Computed values

Crystal & System & Method & Result \\
\hline
gaseous C6H5Br & name: bromobenzene & ωB97X-D3(BJ) & bond length between C and Br 1.891 Å; r(C–C) 1.387 Å; bond length between C and H 1.083 Å \\
gaseous C6H5Br⁺ & doublet, cation of: bromobenzene & ωB97X-D3(BJ) & bond length between C and Br 1.814 Å; length of the shortest C-C bond 1.365 Å; maximum C-C bond length 1.427 Å; bond length between C and H 1.083 Å \\